Simulation summary

We ran DFT (r2SCAN) on AgInSnS4 (space group Imma, #74) and found that its average second-order on-site IFC of Ag atoms is 50 N/m, its average second-order on-site IFC of In atoms is 122 N/m, its average second-order on-site IFC of Sn atoms is 159 N/m and its average second-order on-site IFC of S atoms is 124 N/m. We ran DFT (r2SCAN) on β-LaB5O9 and found that its formation energy is -2.86 eV/atom. We ran r2SCAN+rVV10 on AlTe (space group P63/mmc) (at 600 K) and found that its lattice thermal conductivity along the a axis within a single 100 nm grain is 6.5 W m-1 K-1, its κ_L along b in a single 100 nm grain is 6.5 W m-1 K-1 and its c-axis κ_ph within one 100 nm crystallite is 0.50 W m-1 K-1. We ran r2SCAN+U on MgNi4O8 (space group R-3m, #166) (T = 600 K) and found that its κ-weighted median phonon group velocity for transport along the least conductive direction is 2.6 km s⁻¹ and its κ-weighted median phonon lifetime for transport along the least conductive direction is 13 ps.